DFT results

formula, space group, method, remark, computed band gap [eV]
Fe3GeC, "Cmcm, orthorhombic", HSE06, -, 0.00
KWF5, "C2/c, monoclinic", HSE06, -, 2.59
Dy2FeGa8, "P4/mmm, tetragonal", r2SCAN, 4f levels left out, 0.00
K2Cu2TiTe4, "C222, orthorhombic", r2SCAN+rVV10, -, 0.94
Ba2YMn3O7, "Pmmm, orthorhombic", HSE06, -, 0.00
Y2Pt4In3Si, "P-4m2, tetragonal", r2SCAN, -, 0.00
CdRuF6, "R-3, rhombohedral", HSE06, -, 2.32
Ag3AuF8, "C222, orthorhombic", HSE06, -, 0.00
Al2S2BrCl, "Cm, monoclinic", r2SCAN+rVV10, -, 3.81
C16H14Br2S2, "P1, triclinic", HSE06, -, 4.01
TiWMn, "I4mm, tetragonal", r2SCAN, -, 0.00
La3N2I3, Cmcm, r2SCAN+rVV10, -, 1.44